When PdHfTe₄ [#164] is calculated with r2SCAN+rVV10 (remark: doubtful), the density of states within about 0.4 eV of the Fermi level is 0.347 states/eV per atom.

We ran DFT-PBEsol on a substitutional Ga impurity at the Al site (next to 9 Al and 3 Cu) in Al₄CuCo [#156] (1 of 16 replaced) and found that its density of states within about 0.4 eV of the Fermi level is 0.479 states/eV per atom, its spin polarisation near the Fermi level is -15.29 %, its net spin moment of the cell is 2.261 μB and its largest spin moment on one atom is 0.618 μB.

When a substitutional Ru impurity at the Rh site in Rh₃W [#194] (1 of 18 replaced) is calculated with DFT-r2SCAN, the density of states within about 0.4 eV of the Fermi level is 0.660 states/eV per atom.

When PdSe₂ [#205] is calculated with AM05, the density of states within about 0.4 eV of the Fermi level is 0.556 states/eV per atom.

We ran PBEsol+SOC on CeLi₃As₂ [#164] and found that its density of states within about 0.4 eV of the Fermi level is 1.247 states/eV per atom, its largest spin moment on one atom is 0.768 μB and its largest orbital moment on one atom, in size is 0.690 μB.

We ran DFT-r2SCAN on a neutral N interstitial in Ni₇Ta [#187] (cell size N_atoms = 24) and found that its density of states within about 0.4 eV of the Fermi level is 1.093 states/eV per atom.

When a neutral Se vacancy in Hf5Se4 [I4/m] (27-atom cell) is calculated with DFT-HSE06, the density of states within about 0.4 eV of the Fermi level is 0.433 states/eV per atom.

When a neutral Se monovacancy (next to 1 Sn and 2 Ti) in PtSn₂TiSe₈ [#10] (cell size N_atoms = 24) is calculated with r2SCAN+SOC, the density of states within about 0.4 eV of the Fermi level is 0.169 states/eV per atom.

We ran DFT-r2SCAN on a substitutional Cl impurity at the S site (4-fold site) in V₃S₄ [#176] (1 of 16 replaced) and found that its density of states within about 0.4 eV of the Fermi level is 0.452 states/eV per atom.

When ScTeS [Cmcm] is calculated with DFT-PBEsol, the density of states within about 0.4 eV of the Fermi level is 0.317 states/eV per atom.

We ran v2-sregTM on a neutral Rb interstitial in AgPdRb₂F₆ [#139] (cell size N_atoms = 30) and found that its density of states within about 0.4 eV of the Fermi level is 0.210 states/eV per atom.

We ran DFT-PBEsol on a substitutional Sn impurity at the Ti site in In₅Ti₂ [#127] (1 of 8 replaced) and found that its density of states within about 0.4 eV of the Fermi level is 0.632 states/eV per atom.

We ran DFT-r2SCAN on a neutral Si monovacancy (next to 4 Ge) in ordered Sn₀.₁₂₅Ge₀.₇₅Si₀.₁₂₅ [#8] (cell size N_atoms = 48) (remark: doubtful: a label or description may not fit the structure that was computed) and found that its density of states within about 0.4 eV of the Fermi level is 0.126 states/eV per atom.

We ran DFT (LDA) on a neutral Ni antisite on the Pd site in SnNiPdTi [#216] (cell size N_atoms = 32) and found that its density of states within about 0.4 eV of the Fermi level is 0.704 states/eV per atom.

We ran DFT-r2SCAN on Mg substituting for Ti in TiCu2 [P6/mmm] (1 in 9) and found that its density of states within about 0.4 eV of the Fermi level is 0.634 states/eV per atom.

When a substitutional In impurity at the Ga site (site 4 of 5) in Al₃Ga₅N₅P₃ [#156] (1 of 15 replaced) is calculated with vdW-DF3-opt2, the density of states within about 0.4 eV of the Fermi level is 0.074 states/eV per atom.